When AsIn₃P₂ (C2/m) is calculated with PET-OMAD-S (machine-learned potential), the minimum optical phonon frequency ω_min at the Γ point (imaginary modes negative) is 37.37 cm^-1, the Tr(κL)/3 at room temperature is 11.24 W/m·K and the κl,avg (300 K, no isotope scattering) is 11.26 W/m·K.
We ran SevenNet-l3i5 (machine-learned potential) on CsF₄O₂OsRb (Cm) and found that its polycrystalline transverse sound velocity is 1.174 km s⁻¹ and its elastic Debye temperature θD is 146.9 K.